Calculated properties

Within r²SCAN+rVV10, the reaction O-H* + Ru(tmm)(CO)3 → O-Ru(CO)3(tmm·H)* (Ru(tmm)(CO)3 = tricarbonyl(trimethylenemethane)ruthenium) at a full inhibitor layer of 3-hexyne (bound by hexyne + H* → C6H11*; 3.0 per nm²), less one molecule per cell, on hydroxylated monoclinic ZrO2(-111), with 4.5 bridging OH per nm² (1.33 nm² cell) (remark: the reference layer relaxed to a lower form) is found to have a Bader charge of the reacting O atom at the transition state of -1.26 e, a Bader charge of the reacting H atom at the transition state of 0.24 e, a Bader charge of the reacting Ru atom at the transition state of 0.98 e and a Bader charge of the reacting C atom at the transition state of -0.19 e.

The reaction O-H* + MoOCl4 → O-MoOCl3* + HCl at a full inhibitor layer of butylphosphonic acid (bound by BuPO3H2 + OH* → PC4H10O3* + H2O; 3.4 per nm²), less one molecule per cell, on a-SiO$_{2}$ slab with 4.1 surface OH per nm² (A = 1.45 nm² per cell) was studied in r²SCAN+rVV10 (remark: one patch of a glass that a learned potential made; the slab has a lower form), where its Bader charge of the reacting O atom at the transition state equals -1.40 e, its Bader charge of the reacting H atom at the transition state equals 0.50 e, its Bader charge of the reacting Mo atom at the transition state equals 2.48 e and its Bader charge of the reacting Cl atom at the transition state equals -0.53 e.

Within r²SCAN+rVV10, the reaction Mo(CO)6 → Mo(CO)5* + CO at a full inhibitor layer of benzenethiol (bound by PhSH + OH* → C6H5S* + H2O; 2.7 per nm²), less one molecule per cell, on a-Al$_{2}$O$_{3}$ slab with 7.2 surface OH per nm² (A = 1.11 nm² per cell) (remark: one patch of a glass that a learned potential made; the slab has a lower form) is found to have a Bader charge of the reacting O atom at the transition state of -1.43 e, a Bader charge of the reacting Mo atom at the transition state of 1.45 e and a Bader charge of the reacting C atom at the transition state of 1.12 e.

Within r²SCAN+rVV10, the reaction O-H* + Hf(NMe2)4 → O-Hf(NMe2)3* + HNMe2 (Hf(NMe2)4 = tetrakis(dimethylamido)hafnium) at a full inhibitor layer of ethanol (bound by EtOH + OH* → C2H5O* + H2O; 5.9 per nm²), less one molecule per cell, on amorphous HfO2 with 6.7 OH per nm² (1.19 nm² cell) (remark: an unconfirmed saddle; one patch of a glass that a learned potential made) is found to have a Bader charge of the reacting O atom at the transition state of -1.36 e, a Bader charge of the reacting H atom at the transition state of 0.40 e, a Bader charge of the reacting Hf atom at the transition state of 2.42 e and a Bader charge of the reacting N atom at the transition state of -1.15 e.

Within r²SCAN+rVV10, the reaction Ru(tmm)(CO)3 → Ru(tmm)(CO)2* + CO (Ru(tmm)(CO)3 = tricarbonyl(trimethylenemethane)ruthenium) at a full inhibitor layer of ethanol (bound by EtOH + OH* → C2H5O* + H2O; 4.1 per nm²) on amorphous TiO2 with 4.1 OH per nm² (1.46 nm² cell) (remark: one patch of a glass that a learned potential made) is found to have a Bader charge of the reacting O atom at the transition state of -1.11 e, a Bader charge of the reacting Ru atom at the transition state of 0.88 e and a Bader charge of the reacting C atom at the transition state of 1.18 e.